Simulation summary

1. TiV2WN2 (Imm2), (010) surface, 6.3 Å film: HSE density of states within about 0.2 eV of the Fermi level 0.470 states/eV per atom
2. Sc2GaAlN4 (#6), substitutional Cd on the Ga site, 1/4 substitution: HSE lattice constant a 4.618 Å, lattice constant b 3.325 Å, lattice constant c 6.695 Å, mean distance from the doped site to its 4 nearest neighbours 2.232 Å, change in volume per atom 2.462 %
3. Zr3Pd5 (P4/mmm), neutral Zr-on-Pd antisite (site 2 of 3), 32-atom cell: MS1 density of states within about 0.4 eV of the Fermi level 0.651 states/eV per atom
4. ordered In0.6Ga0.4N (#8): revPBE0 calculated widest gap near the Fermi level 1.760 eV, calculated gap between filled and empty levels 1.760 eV
5. Ti3NbGe5Si3 (#3), neutral Ge vacancy (next to 8 Ge, 2 Nb, 1 Si and 3 Ti), pure-element reservoirs, 36-atom supercell: MACE-MPA-0 (machine-learned potential) defect formation energy 1.43 eV
6. germanium(II) telluride, substitutional Se on the Te site in a sheet, x_Se = 6.25%: LDA electron affinity 3.56 eV
7. AgIn5 (#140): r²SCAN lattice constant a 7.277 Å, lattice constant c 11.35 Å
8. Pd3In (Pm-3m): WC density of states within about 0.4 eV of the Fermi level 0.785 states/eV per atom